At the PBEsol on HSE06 geometries level, calcium on the aluminum site adjacent to calcium on the aluminum site in 2H-AlN (charge 0, spin 1, about C1 symmetry, nucleus: Al with 4 N at 1.85 to 1.95 Å, 4.93 Å from the atom with the most spin) (remark: the isotropic part lacks core polarization) shows an isotropic ²⁷Al HFCC of -7.12 MHz and a ²⁷Al anisotropic hyperfine constant b (A∥ = a + 2b) of 0.31 MHz.